Computed values

TaWTe4 (P-6m2) / r²SCAN+rVV10 (remark: doubtful: it includes the strain energy of another functional's geometry) / energy of formation: -0.22 eV per atom
tetragonal Sc2GaN3 (I4/mmm), -3.6% strain applied along the [001] axis / PBEsol / lowest optical phonon at the zone centre (negative if imaginary): -88.66 cm⁻¹
Ga2AlAs3 (R3) / PBE / volume: 23.7 Å³ per atom
orthorhombic SrPbTi2O6 (Pmm2) / PBEsol / volume: 12.1 Å³ per atom
tetragonal ordered TlIn0.5Ga0.5Se2 (I-42m) / PBEsol (remark: without LO-TO splitting) / top optical phonon: 253 cm⁻¹
HfNbO4 (C2/m) / PBE / bulk modulus: 176 GPa
orthorhombic KLaHf2O6 (Amm2) / SevenNet-l3i5 (machine-learned potential) (remark: without LO-TO splitting) / top optical phonon: 741 cm⁻¹
Cd2ZnS2Se (P3m1) / PBE / calculated smallest direct gap: 0.644 eV
cubic lithium iodide (Fm-3m) / PET-MAD-S 1.6 (machine-learned potential) / longitudinal speed of sound in a polycrystal: 3.152 km/s / transverse speed of sound in a polycrystal: 1.907 km/s / elastic Debye temperature: 209.6 K [experiment: longitudinal speed of sound 2.85 km/s (298 K), transverse speed of sound 1.609 km/s (NaCl structure, polycrystal, derived from elastic constants and density, VRH average), Debye temperature 177 K (NaCl structure, 298 K, from elastic constants, from room-temperature elastic constants)]
orthorhombic lithium nitridoferrate(III) (Ibam) / LDA / density of states within about 0.4 eV of the Fermi level: 0.430 states/eV per atom / largest spin moment on one atom: 0.031 μB
monoclinic ordered GeS0.5Se1.5 (C2) / PBE / lowest optical phonon at the zone centre (negative if imaginary): 48.02 cm⁻¹
orthorhombic MoFeCu2 (Pmmm) / WC (remark: doubtful: it includes the strain energy of another functional's geometry) / energy of formation: 0.25 eV per atom
SnPbS2 (Pmn21) / rev-vdW-DF2 / calculated band gap: 1.00 eV [experiment: SnPbS2 (Pnma): optical gap 1.05 eV]
spinel cadmium aluminum oxide, +1.6% strain applied along the [001] axis / GLLB-SC (remark: doubtful) / hole mass (harmonic mean over directions): 0.903 m_e
hexagonal W5MoN6 (P-6m2) / PET-OMat-S (machine-learned potential) / shear modulus (Hill average): 132.4 GPa / Young's modulus (Hill average): 354.1 GPa / elastic constant C11: 609.5 GPa / elastic constant C12: 223.5 GPa / elastic constant C13: 256.4 GPa / elastic constant C33: 560.5 GPa
monoclinic Ti3Mo3Si5 (Cm) / PBE / volume: 15.3 Å³ per atom
orthorhombic ordered Si1.5Ge0.5C (C222_1) / PBEsol / volume: 13.4 Å³ per atom
CuPt-ordered InAs0.5Sb0.5 / PBEsol (remark: doubtful: it includes the strain energy of another functional's geometry) / energy of formation: -0.11 eV per atom
wurtzite aluminum monophosphide (P6_3mc) / r²SCAN / shear modulus (Hill average): 50.61 GPa / Young's modulus (Hill average): 128.1 GPa / energy relative to the zinc blende structure: 5.15 meV/atom / Poisson's ratio (Hill average): 0.265 / Vickers hardness (empirical estimate): 7.643 GPa [experiment: AlP (zincblende, F-43m): Knoop hardness 500 kgf/mm² (300 K)]
GaTe, sheet / LDA / ionization potential: 5.18 eV
Pb5Se4Te (C2/m), at 0.5 GPa / HSE06 / calculated band gap: 0.89 eV
orthorhombic KCuH2O2 (Amm2) / WC (remark: doubtful: it includes the strain energy of another functional's geometry) / energy of formation: -0.75 eV per atom
cubic FeNi2Te4 (Fd-3m) / WC (remark: doubtful: it includes the strain energy of another functional's geometry) / energy of formation: -0.15 eV per atom
rhombohedral Ge2BiSbTe5 (R3m) / optB88-vdW / elastic constant C44: 9.79 GPa / Poisson's ratio (Hill average): 0.299